tetragonal Ca-Pt-Bi compound Ca₄Pt₃Bi₈ [P4̄m2] | r²SCAN+rVV10 | CIE 1976 lightness 85 | a* -1 | CIELAB yellow-blue coordinate b* 18 | chroma C* 18
Sr6Bi2AsN [P21/c] | r²SCAN+rVV10 shifted to the HSE06 gap | static index of refraction (electronic only) 2.99 | electronic contribution to the dielectric constant 8.94 | real refractive index (589 nm) 3.66 | Δn (long-wavelength limit) 0.054 | Δn at 589 nm 0.112 | lowest photon energy with direct absorption coefficient α_dir ≥ 1 μm⁻¹ 1.10 eV
tetragonal PrRu₂Ge₂ (praseodymium ruthenium germanide) [I4/mmm] | r²SCAN | mean imaginary part of the interband dielectric function from 800 to 2500 nm 19
tetragonal EuSi₂ (europium silicide) [I4₁/amd] | r²SCAN | electric field gradient Vzz at Eu -2.72 ×10²¹ V/m² | Eu quadrupolar asymmetry parameter ηQ 0.01 | unsigned quadrupole coupling constant (QCC) of Eu 59.5 MHz | highest nuclear quadrupole resonance frequency of europium 17.8 MHz | electric field gradient Vzz at Si 3.16 ×10²¹ V/m² | Si quadrupolar asymmetry parameter ηQ 0.94
monoclinic TiP₃O₉ [Cc] | r²SCAN+U | stiffness coefficient c11 116 GPa | stiffness coefficient c12 30.5 GPa | stiffness coefficient c13 18.9 GPa | stiffness coefficient c22 107 GPa | stiffness coefficient c23 31.6 GPa | stiffness coefficient c33 79.7 GPa
C22H22N4NiO4 [P-1] | r²SCAN+rVV10 | energy above the hull (EAH) 217 meV/atom | energy of cohesion 4.99 eV per atom | volumetric mass density 1.50 g/cm³
orthorhombic ScPd₈Sb₂ (scandium palladium antimonide) [Immm] | r²SCAN | Drude plasma energy ħΩ_p 3.87 eV | rms Fermi velocity ⟨v_F²⟩^(1/2) 5.53 ×10⁵ m/s | ρ0λ product 19.3 ×10⁻¹⁶ Ω m² | lowest free-carrier plasma energy 2.97 eV | largest principal value of ωp 4.95 eV | best-axis ρλ 12.1 ×10⁻¹⁶ Ω m²
orthorhombic Mg₂SnGeN₄ [Pmn2₁] | r²SCAN | electric field gradient Vzz at Ge 0.98 ×10²¹ V/m² | Ge quadrupolar asymmetry parameter ηQ 0.95 | unsigned quadrupole coupling constant (QCC) of Ge 4.66 MHz | highest nuclear quadrupole resonance frequency of germanium 0.716 MHz